r²SCAN ΔSCF on r²SCAN+rVV10 geometries run on bare W(110), surface W atom (bonded to H and 10 W, and to C and Al of the adsorbate; 0.1 Å above the adsorbate-free surface's top heavy atom) beside intact adsorbed AlMe3, coverage 0.88 per nm² (remark: its lab check passed, but had no case like this; at best metastable, as a reacted form is lower) finished: BE(W 4f7/2) relative to the Fermi edge with single-line experimental calibration = 31.27 eV, W 4f7/2 relative binding energy (substrate line set to zero) = -0.12 eV, ΔBE_initial(W 4f7/2) vs. substrate peak = 0.04 eV, core-hole screening contribution to the W 4f7/2 BE shift relative to the substrate signal = -0.16 eV